Calculated properties

Th3NpO8 (space group R-3m) by r²SCAN => atomic volume 14.3 Å³ per atom
InZrRh<sub>2</sub> (space group Fm-3m, #225) by r²SCAN => atomic volume 16.9 Å³ per atom
CuK<sub>2</sub>F<sub>4</sub> (space group Cmce, #64) by r²SCAN => formation energy -2.56 eV atom⁻¹
NiSr<sub>2</sub>H<sub>4</sub> (space group C2/c, #15) by r²SCAN => density ρ 3.73 g/cm^3, ΔE vs. competing phases 31 meV per atom, cohesive energy of the solid 3.05 eV atom⁻¹
Mo<sub>2</sub>FeKO<sub>8</sub> (space group P-3m1, #164) by PBEsol+DMFT at 600 K, paramagnetic => maximum DMFT instantaneous local moment √⟨m_z²⟩ 4.69 Bohr magnetons, DMFT long-time local moment along one axis in the paramagnetic state, maximum over sites 4.7 Bohr magnetons, E<sub>g</sub> (DMFT, paramagnetic) 3.2 eV
CuPt<sub>3</sub>Mn<sub>4</sub>Sb<sub>4</sub> (space group P-43m, #215) by r²SCAN => formation energy -0.49 eV atom⁻¹
CsCd3ScS5 (space group R3m) by r²SCAN => ΔE vs. competing phases 40 meV per atom
CuNaSe<sub>2</sub> (space group Pnnm, #58) by r²SCAN => atomic volume 22.6 Å³ per atom
LaNa<sub>3</sub>Sb<sub>2</sub> (space group Amm2, #38) by r2SCAN+rVV10 => formation energy -0.81 eV atom⁻¹
ThB (space group Cmcm, #63) by r²SCAN => total magnetic moment per atom 0.00 μ_B/atom
Cu<sub>2</sub>Ni<sub>6</sub>O<sub>9</sub>H<sub>2</sub> (space group C2/m, #12) by r2SCAN+rVV10 => atomic volume 8.8 Å³ per atom
RbClO<sub>4</sub>Ne (space group Cmcm, #63) by HSE => computed band gap 7.54 eV